First-principles data

- gaseous IrO2(OH)2⁺, singlet, cation of: dihydroxodioxoiridium: ωB97X-D3(BJ) distance from the Ir centre to the nearest ligand O atom 1.659 angstrom, center-to-ligand d_max(Ir–O) 1.853 angstrom, min ∠O-Ir-O 82 °, maximum O–Ir–O valence angle 124 °
- gaseous Ir(dmamp)3, dmamp: 1-dimethylamino-2-methyl-2-propoxo: PBE0-D3(BJ) shortest Ir-O distance, centre to ligand 1.999 angstrom, longest Ir–O coordination distance at the Ir center 2.003 angstrom, shortest Ir-N distance, centre to ligand 2.222 angstrom, longest Ir–N coordination distance at the Ir center 2.238 angstrom, IAO net atomic charge on the central iridium atom 1.04 e, Bader charge of the central Ir atom 1.32 e
- gaseous Ir(O2CH), name: (formato)iridium: ωB97X-D3(BJ) (remark: a ground state's spin is unsure) distance from the Ir centre to the nearest ligand O atom 2.065 angstrom, center-to-ligand d_max(Ir–O) 2.289 angstrom, angle subtended at Ir by two O atoms 60 °